Relaxed structures from a DFT study of interstitial B at the coincidence interface of Si-terminated CoSi2(111) with two sheets of graphene

They can include metastable forms and reference structures, such as a clean host or a free molecule. Learned potentials proposed many of the starting structures, and made any amorphous part.

A periodic cell (BCo32Si64), relaxed in r2SCAN+rVV10:
97
Lattice="10.6141 0 0 0 10.6141 0 0 0 10.6141" pbc="T T T"
B 5.33 0.026 0.023
Co 10.589 0.021 0.018
Co 5.327 5.282 0.018
Co 10.593 5.286 0.018
Si 1.319 1.331 1.329
Si 3.979 1.317 1.315
Si 6.622 1.315 1.313
Si 9.284 1.337 1.336
Si 1.338 3.968 1.321
Si 3.969 3.984 1.329
Si 6.642 3.978 1.336
Si 9.268 3.958 1.321
Si 1.34 6.645 1.309
Si 3.973 6.622 1.321
Si 6.638 6.625 1.328
Si 9.272 6.647 1.321
Si 1.314 9.283 1.319
Si 3.975 9.283 1.315
Si 6.622 9.287 1.316
Si 9.292 9.278 1.328
Co 5.299 2.612 2.608
Co 0.003 2.65 2.649
Co 2.653 5.324 2.649
Co 7.957 5.311 2.648
Co 0.016 7.961 2.647
Co 5.288 7.995 2.613
Co 2.687 10.596 2.611
Co 7.918 10.606 2.609
Si 1.341 1.323 3.964
Si 3.971 1.33 3.981
Si 6.64 1.337 3.977
Si 9.265 1.322 3.954
Si 1.335 3.972 3.97
Si 3.982 3.967 3.963
Si 6.632 3.957 3.956
Si 9.271 3.967 3.965
Si 1.329 6.638 3.985
Si 3.984 6.644 3.975
Si 6.626 6.647 3.965
Si 9.281 6.642 3.969
Si 1.338 9.291 3.972
Si 3.97 9.281 3.995
Si 6.638 9.278 3.981
Si 9.272 9.291 3.966
Co 5.326 0.019 5.28
Co 10.593 0.021 5.283
Co 7.957 2.649 5.308
Co 2.654 2.651 5.321
Co 5.326 5.286 5.283
Co 10.588 5.282 5.278
Co 7.957 7.961 5.32
Co 2.655 7.965 5.38
Si 1.339 1.311 6.641
Si 3.974 1.321 6.621
Si 6.639 1.329 6.622
Si 9.271 1.323 6.647
Si 1.329 3.988 6.635
Si 3.984 3.976 6.641
Si 6.626 3.967 6.644
Si 9.281 3.972 6.636
Si 1.262 6.569 6.564
Si 4.051 6.582 6.577
Si 6.619 6.644 6.642
Si 9.293 6.637 6.635
Si 4.042 9.346 6.563
Si 6.626 9.282 6.62
Si 9.283 9.291 6.641
Si 1.273 9.361 6.579
Co 5.288 2.615 7.992
Co 0.017 2.651 7.959
Co 7.958 5.323 7.957
Co 2.655 5.382 7.96
Co 0.074 7.965 7.959
Co 2.646 7.953 7.952
Co 5.233 7.999 8
Co 2.694 10.541 7.999
Co 7.921 10.597 7.993
Si 1.314 1.322 9.28
Si 3.975 1.318 9.28
Si 6.621 1.317 9.287
Si 9.292 1.331 9.275
Si 1.339 3.978 9.287
Si 3.972 3.999 9.278
Si 6.64 3.983 9.273
Si 9.27 3.968 9.289
Si 4.041 6.564 9.344
Si 6.629 6.621 9.28
Si 9.285 6.644 9.287
Si 1.258 9.347 9.345
Si 6.625 9.282 9.28
Si 9.302 9.281 9.277
Si 1.271 6.582 9.357
Si 4.071 9.38 9.377
Co 2.694 8 10.538
Co 2.686 2.616 10.594
Co 7.917 2.612 10.605
Co 7.922 7.994 10.595

A periodic cell (C84Co36Si72), relaxed in r2SCAN+rVV10 with the first 69 atoms held:
192
Lattice="5.6295 9.7506 0 -11.259 0 0 0 0 20.6422" pbc="T T T"
C -9.938 0.454 15.361
C -2.432 0.453 15.366
C -4.844 0.918 15.366
C -1.091 0.918 15.361
C -7.257 1.382 15.364
C -3.504 1.382 15.369
C -9.669 1.847 15.358
C -5.916 1.847 15.364
C -8.33 2.31 15.364
C -0.823 2.311 15.358
C -3.235 2.775 15.366
C 0.517 2.775 15.361
C -5.648 3.239 15.358
C -1.894 3.239 15.364
C -8.061 3.704 15.366
C -4.308 3.704 15.361
C -6.72 4.168 15.361
C 0.786 4.169 15.366
C -1.627 4.632 15.364
C 2.126 4.632 15.369
C -4.04 5.097 15.358
C -0.287 5.098 15.364
C -6.452 5.561 15.358
C -2.7 5.56 15.364
C -5.112 6.025 15.361
C 2.394 6.025 15.366
C -0.019 6.489 15.358
C 3.735 6.489 15.364
C -2.432 6.954 15.366
C 1.321 6.954 15.361
C -4.844 7.419 15.366
C -1.091 7.419 15.361
C -3.504 7.883 15.369
C 4.002 7.883 15.364
C -5.916 8.348 15.364
C 1.59 8.347 15.358
C -0.823 8.812 15.358
C 2.929 8.811 15.364
C -3.236 9.276 15.366
C 0.517 9.275 15.361
C -1.895 9.74 15.364
C 5.611 9.74 15.358
Si -9.134 0.296 18.769
Si -5.378 0.299 18.769
Si -1.629 0.3 18.769
Si -3.504 3.547 18.769
Si 0.252 3.55 18.769
Si -7.258 3.551 18.769
Si -5.378 6.8 18.769
Si -1.629 6.801 18.769
Si 2.125 6.797 18.769
Co -9.133 2.464 19.424
Co -5.382 2.466 19.424
Co -1.626 2.467 19.424
Co -7.255 5.717 19.424
Co -3.503 5.714 19.424
Co 0.248 5.716 19.424
Co -5.382 8.966 19.424
Co -1.626 8.968 19.424
Co 2.126 8.964 19.424
Si -7.257 1.382 20.189
Si -3.504 1.382 20.186
Si 0.249 1.382 20.189
Si -5.38 4.632 20.189
Si -1.627 4.632 20.189
Si 2.126 4.632 20.186
Si -3.504 7.883 20.186
Si 0.249 7.883 20.189
Si 4.002 7.883 20.189
Si -9.135 2.459 1.069
Si -5.378 2.458 1.072
Si -1.633 2.451 1.069
Si -7.258 5.712 1.068
Si -3.507 5.706 1.065
Si 0.249 5.711 1.066
Si -5.391 8.966 1.064
Si -1.625 8.966 1.064
Si 2.13 8.969 1.068
Co -7.256 1.375 1.848
Co -5.379 4.626 1.848
Co -1.63 4.615 1.829
Co 2.123 4.628 1.845
Co -3.512 7.882 1.817
Co 0.257 7.885 1.827
Co -3.505 1.376 1.859
Co 0.245 1.378 1.85
Co 3.998 7.879 1.85
Si -1.629 6.794 2.534
Si -9.136 0.291 2.573
Si -5.381 0.291 2.603
Si -1.63 0.293 2.602
Si -7.259 3.543 2.582
Si -3.504 3.541 2.601
Si 0.247 3.544 2.592
Si -5.381 6.796 2.572
Si 2.121 6.793 2.59
Si -7.263 1.368 4.143
Si -5.39 4.609 4.144
Si -1.635 4.6 4.119
Si 2.116 4.613 4.14
Si -3.52 7.869 4.102
Si 0.251 7.87 4.116
Si -3.518 1.365 4.17
Si 0.238 1.37 4.154
Si 3.987 7.861 4.154
Co -1.633 6.779 4.79
Co -9.138 0.277 4.873
Co -5.406 0.269 4.92
Co -1.628 0.273 4.914
Co -7.264 3.528 4.885
Co -3.511 3.546 4.918
Co 0.235 3.536 4.902
Co -5.385 6.778 4.872
Co 2.107 6.78 4.901
Si -5.376 8.939 5.65
Si -9.143 2.443 5.651
Si -5.388 2.445 5.665
Si -1.64 2.442 5.675
Si -7.265 5.698 5.65
Si -3.519 5.711 5.653
Si 0.242 5.694 5.658
Si -1.653 8.944 5.655
Si 2.116 8.95 5.675
Si -1.636 6.777 6.94
Si -5.448 0.246 7.215
Si -1.589 0.244 7.212
Si -9.135 0.298 7.159
Si -7.264 3.525 7.186
Si 0.236 3.547 7.194
Si -3.515 3.587 7.213
Si -5.405 6.757 7.159
Si 2.095 6.766 7.194
Co -5.382 2.437 7.948
Co -9.148 2.458 7.936
Co -7.284 5.688 7.936
Co -5.31 8.895 7.928
Co -1.648 2.421 7.967
Co 0.161 5.734 8.004
Co -3.468 5.822 7.998
Co -1.733 8.836 8.003
Co 2.122 8.957 7.967
Si -7.268 1.353 8.578
Si -3.524 1.36 8.57
Si 0.237 1.357 8.563
Si -1.645 4.502 8.645
Si -5.384 4.612 8.571
Si 2.091 4.621 8.585
Si 0.317 7.912 8.639
Si 3.991 7.861 8.569
Si -1.737 6.82 9.261
C -3.82 0.023 12.032
C -0.069 0.023 12.005
C -6.233 0.488 12.043
C -2.481 0.487 12.014
C -8.647 0.953 12.024
C -4.893 0.952 12.03
C -7.306 1.416 12.024
C 0.2 1.416 12.014
C -9.718 1.881 12.018
C -2.212 1.881 12.019
C -4.626 2.344 12.021
C -0.872 2.344 12.024
C -7.037 2.81 12.015
C -3.285 2.808 12.024
C -5.698 3.273 12.02
C 1.809 3.273 12.021
C -8.11 3.738 12.016
C -0.603 3.736 12.04
C -3.017 4.201 12.041
C 0.737 4.201 12.037
C -5.43 4.666 12.024
C -7.842 5.131 12.019
C -4.089 5.131 12.041
C -6.502 5.595 12.019
C 2.345 6.059 12.033
C -6.234 6.987 12.012
C -4.894 7.452 12.023
C 2.612 7.452 12.029
C 3.953 7.916 12.007
C 1.542 8.381 12.049
C -4.626 8.845 12.016
C -3.286 9.311 12.039
C 4.221 9.31 12.005
C -1.676 4.664 12.059
C 1.006 5.594 12.054
C -1.406 6.058 12.087
C -3.823 6.524 12.056
C -0.065 6.523 12.088
C -2.484 6.99 12.088
C 0.201 7.917 12.08
C -2.213 8.385 12.082
C -0.873 8.847 12.078

A periodic cell (BC84Co36Si72), relaxed in r2SCAN+rVV10 with the first 69 atoms held:
193
Lattice="5.6295 9.7506 0 -11.259 0 0 0 0 20.6422" pbc="T T T"
C -9.938 0.454 15.361
C -2.432 0.453 15.366
C -4.844 0.918 15.366
C -1.091 0.918 15.361
C -7.257 1.382 15.364
C -3.504 1.382 15.369
C -9.669 1.847 15.358
C -5.916 1.847 15.364
C -8.33 2.31 15.364
C -0.823 2.311 15.358
C -3.235 2.775 15.366
C 0.517 2.775 15.361
C -5.648 3.239 15.358
C -1.894 3.239 15.364
C -8.061 3.704 15.366
C -4.308 3.704 15.361
C -6.72 4.168 15.361
C 0.786 4.169 15.366
C -1.627 4.632 15.364
C 2.126 4.632 15.369
C -4.04 5.097 15.358
C -0.287 5.098 15.364
C -6.452 5.561 15.358
C -2.7 5.56 15.364
C -5.112 6.025 15.361
C 2.394 6.025 15.366
C -0.019 6.489 15.358
C 3.735 6.489 15.364
C -2.432 6.954 15.366
C 1.321 6.954 15.361
C -4.844 7.419 15.366
C -1.091 7.419 15.361
C -3.504 7.883 15.369
C 4.002 7.883 15.364
C -5.916 8.348 15.364
C 1.59 8.347 15.358
C -0.823 8.812 15.358
C 2.929 8.811 15.364
C -3.236 9.276 15.366
C 0.517 9.275 15.361
C -1.895 9.74 15.364
C 5.611 9.74 15.358
Si -9.134 0.296 18.769
Si -5.378 0.299 18.769
Si -1.629 0.3 18.769
Si -3.504 3.547 18.769
Si 0.252 3.55 18.769
Si -7.258 3.551 18.769
Si -5.378 6.8 18.769
Si -1.629 6.801 18.769
Si 2.125 6.797 18.769
Co -9.133 2.464 19.424
Co -5.382 2.466 19.424
Co -1.626 2.467 19.424
Co -7.255 5.717 19.424
Co -3.503 5.714 19.424
Co 0.248 5.716 19.424
Co -5.382 8.966 19.424
Co -1.626 8.968 19.424
Co 2.126 8.964 19.424
Si -7.257 1.382 20.189
Si -3.504 1.382 20.186
Si 0.249 1.382 20.189
Si -5.38 4.632 20.189
Si -1.627 4.632 20.189
Si 2.126 4.632 20.186
Si -3.504 7.883 20.186
Si 0.249 7.883 20.189
Si 4.002 7.883 20.189
Si -9.136 2.462 1.067
Si -5.382 2.459 1.07
Si -1.626 2.463 1.067
Si -7.26 5.716 1.065
Si -3.502 5.715 1.066
Si 0.248 5.706 1.066
Si -5.382 8.965 1.066
Si -1.637 8.967 1.071
Si 2.134 8.967 1.07
Co 0.248 1.379 1.849
Co -5.382 4.633 1.822
Co -3.515 7.878 1.848
Co 0.248 7.879 1.829
Co -7.266 1.383 1.86
Co -3.497 1.383 1.859
Co -1.633 4.625 1.854
Co 2.129 4.625 1.851
Co 4.01 7.878 1.85
Si -9.14 0.295 2.604
Si -5.382 0.294 2.579
Si -1.625 0.295 2.604
Si -7.262 3.543 2.605
Si -3.503 3.542 2.607
Si 0.248 3.543 2.585
Si -5.382 6.8 2.619
Si -1.629 6.799 2.58
Si 2.123 6.797 2.579
Si -5.385 4.641 4.041
Si 0.243 1.381 4.132
Si 2.124 4.614 4.149
Si -3.506 7.87 4.132
Si 0.243 7.872 4.123
Si 3.994 7.87 4.132
Si -7.279 1.374 4.159
Si -3.494 1.374 4.158
Si -1.636 4.615 4.151
Co -9.164 0.277 4.921
Co -5.387 0.259 4.876
Co -1.61 0.277 4.921
Co 0.243 3.533 4.894
Co -7.219 3.568 4.94
Co -3.553 3.569 4.941
Co -1.612 6.802 4.88
Co 2.098 6.802 4.879
Co -5.386 6.765 4.969
Si -5.387 2.354 5.632
Si -7.348 5.752 5.633
Si -3.426 5.752 5.635
Si -5.387 8.951 5.648
Si -9.135 2.464 5.67
Si -1.639 2.463 5.67
Si 0.242 5.705 5.667
Si -1.629 8.953 5.661
Si 2.113 8.953 5.661
Co -5.386 4.613 6.392
Si -9.166 0.281 7.19
Si -5.388 0.278 7.196
Si -1.607 0.28 7.191
Si 0.243 3.546 7.186
Si -1.63 6.785 7.191
Si 2.116 6.786 7.188
Si -5.387 6.94 7.249
Si -7.352 3.517 7.256
Si -3.42 3.518 7.256
Co -5.386 2.515 7.906
Co -7.178 5.727 7.91
Co -3.596 5.727 7.912
Co -9.181 2.401 7.976
Co -1.592 2.4 7.977
Co 0.244 5.713 7.955
B -5.388 8.989 7.963
Co -1.678 8.969 7.961
Co 2.162 8.969 7.96
Si 0.243 1.303 8.642
Si -7.227 1.388 8.583
Si -3.547 1.388 8.576
Si -1.654 4.637 8.605
Si 2.141 4.638 8.597
Si -3.508 7.873 8.617
Si 0.242 7.897 8.576
Si 3.991 7.872 8.619
Si -5.388 4.594 8.79
C -6.236 0.424 12.006
C -2.483 0.425 12.009
C -8.65 0.889 12.012
C -4.896 0.889 12.008
C -7.309 1.353 12.007
C 0.198 1.354 12.019
C -9.721 1.818 12.021
C -2.215 1.818 12.015
C -4.628 2.282 12.019
C -0.875 2.282 12.021
C -7.04 2.747 12.018
C -3.288 2.746 12.017
C -5.7 3.21 12.029
C 1.806 3.21 12.018
C -8.113 3.675 12.02
C -0.606 3.674 12.015
C -3.02 4.139 12.019
C 0.733 4.139 12.014
C -5.432 4.603 12.033
C -1.679 4.603 12.011
C -7.845 5.068 12.022
C -4.091 5.068 12.029
C -6.505 5.533 12.03
C 1.001 5.532 12.012
C -1.41 5.997 12.011
C 2.341 5.996 12.013
C -3.823 6.46 12.021
C -0.071 6.46 12.012
C -6.236 6.924 12.018
C -2.483 6.925 12.014
C -4.896 7.389 12.014
C 2.609 7.389 12.009
C 0.198 7.853 12.009
C 3.95 7.853 12.008
C -2.215 8.319 12.012
C 1.538 8.318 12.008
C -4.628 8.782 12.009
C -0.875 8.782 12.01
C -3.287 9.247 12.011
C 4.219 9.247 12.007
C 1.807 9.711 12.007
C 5.559 9.711 12.011

A periodic cell (C84Co36Si72), relaxed in r2SCAN+rVV10 with the first 69 atoms held:
192
Lattice="5.6295 9.7506 0 -11.259 0 0 0 0 20.6422" pbc="T T T"
C -9.938 0.454 15.361
C -2.432 0.453 15.366
C -4.844 0.918 15.366
C -1.091 0.918 15.361
C -7.257 1.382 15.364
C -3.504 1.382 15.369
C -9.669 1.847 15.358
C -5.916 1.847 15.364
C -8.33 2.31 15.364
C -0.823 2.311 15.358
C -3.235 2.775 15.366
C 0.517 2.775 15.361
C -5.648 3.239 15.358
C -1.894 3.239 15.364
C -8.061 3.704 15.366
C -4.308 3.704 15.361
C -6.72 4.168 15.361
C 0.786 4.169 15.366
C -1.627 4.632 15.364
C 2.126 4.632 15.369
C -4.04 5.097 15.358
C -0.287 5.098 15.364
C -6.452 5.561 15.358
C -2.7 5.56 15.364
C -5.112 6.025 15.361
C 2.394 6.025 15.366
C -0.019 6.489 15.358
C 3.735 6.489 15.364
C -2.432 6.954 15.366
C 1.321 6.954 15.361
C -4.844 7.419 15.366
C -1.091 7.419 15.361
C -3.504 7.883 15.369
C 4.002 7.883 15.364
C -5.916 8.348 15.364
C 1.59 8.347 15.358
C -0.823 8.812 15.358
C 2.929 8.811 15.364
C -3.236 9.276 15.366
C 0.517 9.275 15.361
C -1.895 9.74 15.364
C 5.611 9.74 15.358
Si -9.134 0.296 18.769
Si -5.378 0.299 18.769
Si -1.629 0.3 18.769
Si -3.504 3.547 18.769
Si 0.252 3.55 18.769
Si -7.258 3.551 18.769
Si -5.378 6.8 18.769
Si -1.629 6.801 18.769
Si 2.125 6.797 18.769
Co -9.133 2.464 19.424
Co -5.382 2.466 19.424
Co -1.626 2.467 19.424
Co -7.255 5.717 19.424
Co -3.503 5.714 19.424
Co 0.248 5.716 19.424
Co -5.382 8.966 19.424
Co -1.626 8.968 19.424
Co 2.126 8.964 19.424
Si -7.257 1.382 20.189
Si -3.504 1.382 20.186
Si 0.249 1.382 20.189
Si -5.38 4.632 20.189
Si -1.627 4.632 20.189
Si 2.126 4.632 20.186
Si -3.504 7.883 20.186
Si 0.249 7.883 20.189
Si 4.002 7.883 20.189
Si -9.138 2.462 1.065
Si -5.382 2.462 1.07
Si -1.624 2.462 1.066
Si -7.26 5.72 1.064
Si -3.502 5.719 1.065
Si 0.248 5.706 1.066
Si -5.382 8.966 1.06
Si -1.64 8.967 1.069
Si 2.136 8.967 1.069
Co -5.381 4.64 1.824
Co 2.13 4.625 1.849
Co 0.248 7.882 1.825
Co -7.268 1.383 1.863
Co -3.495 1.384 1.86
Co 0.249 1.38 1.855
Co -1.634 4.625 1.851
Co -3.515 7.881 1.853
Co 4.011 7.881 1.855
Si -9.14 0.296 2.607
Si -5.38 0.295 2.573
Si -1.623 0.296 2.607
Si -7.26 3.546 2.6
Si -3.504 3.546 2.601
Si 0.248 3.544 2.584
Si -5.382 6.807 2.622
Si -1.63 6.8 2.575
Si 2.124 6.8 2.575
Si -5.387 4.645 4.042
Si 0.242 1.374 4.139
Si -1.636 4.611 4.147
Si 2.12 4.61 4.145
Si -3.514 7.872 4.138
Si 0.241 7.869 4.118
Si 3.997 7.871 4.137
Si -7.283 1.371 4.16
Si -3.492 1.371 4.158
Co -9.163 0.278 4.928
Co -5.388 0.258 4.865
Co -1.614 0.278 4.928
Co 0.241 3.531 4.895
Co -7.218 3.569 4.931
Co -3.558 3.569 4.932
Co -1.61 6.797 4.873
Co 2.092 6.797 4.873
Co -5.388 6.763 4.974
Si -5.388 2.359 5.614
Si -7.351 5.749 5.627
Si -3.426 5.749 5.627
Si -9.129 2.464 5.667
Si -1.648 2.463 5.668
Si 0.241 5.7 5.654
Si -5.388 8.948 5.676
Si -1.625 8.952 5.657
Si 2.108 8.952 5.658
Co -5.388 4.64 6.396
Si -9.176 0.259 7.213
Si -5.389 0.276 7.181
Si -1.601 0.256 7.212
Si -7.342 3.504 7.242
Si -3.433 3.504 7.242
Si 0.241 3.531 7.197
Si -1.626 6.769 7.183
Si 2.107 6.769 7.181
Si -5.391 7.005 7.295
Co -5.388 2.503 7.876
Co -7.181 5.693 7.904
Co -3.598 5.694 7.905
Co 0.24 5.699 7.94
Co -9.153 2.401 7.974
Co -1.624 2.398 7.975
Co -1.655 8.958 7.959
Co 2.136 8.959 7.96
Si -7.214 1.376 8.576
Si -3.565 1.376 8.57
Si 0.242 1.434 8.622
Si -1.647 4.626 8.593
Si 2.128 4.626 8.586
Si -3.406 7.801 8.606
Si 3.884 7.797 8.612
Si 0.24 7.872 8.57
Si -5.39 4.562 8.797
C -6.155 0.416 12.002
C -2.403 0.416 12.001
C -8.569 0.881 12.005
C -4.815 0.88 12.005
C -7.228 1.345 12.003
C 0.278 1.346 12.01
C -9.64 1.81 12.013
C -2.135 1.81 12.007
C -4.548 2.273 12.017
C -0.795 2.274 12.012
C -6.959 2.738 12.016
C -3.207 2.738 12.014
C -9.372 3.202 12.013
C -5.62 3.201 12.028
C -8.032 3.666 12.017
C -0.526 3.666 12.008
C -2.939 4.131 12.016
C 0.814 4.13 12.009
C -5.351 4.595 12.034
C -1.599 4.595 12.006
C -7.764 5.06 12.02
C -4.01 5.059 12.029
C -6.425 5.524 12.028
C 1.081 5.523 12.008
C -1.33 5.988 12.006
C 2.422 5.988 12.009
C -3.742 6.452 12.018
C 0.01 6.451 12.008
C -6.156 6.916 12.013
C -2.402 6.917 12.008
C -4.815 7.38 12.009
C 2.69 7.381 12.004
C 0.278 7.845 12.004
C 4.031 7.845 12.001
C -2.134 8.31 12.006
C 1.619 8.309 12.004
C -4.547 8.774 12
C -0.795 8.774 12.005
C -3.207 9.239 12.003
C 4.299 9.239 11.998
C -5.62 9.702 12.001
C 1.887 9.702 12.002
